First-principles data

formula & space group & functional & result \\
\hline
In$_2$Rh$_3$Ti & P4/mmm, no. 123 & DFT-PBEsol & atomic volume 15.7 Å^3/atom \\
CdB$_2$SiO$_6$ & R$\bar{3}$, no. 148 & DFT-r2SCAN & lowest zone-centre optic mode frequency (negative when imaginary) 152.2 cm⁻¹ \\